First-principles data

Task: estimate the r²SCAN+rVV10 result for orthorhombic CuTe (001) deposited on β-Mo2N (100).
Answer: work of separation 1.37 J/m², shortest distance across 2.69 Å and contact potential 0.665 eV

Task: estimate the r²SCAN+rVV10 result for chalcopyrite AgGaTe2 (103) deposited on orthorhombic K2S3 (110).
Answer: work of separation 0.289 J/m², shortest distance across 2.35 Å and interface dipole 1.18 eV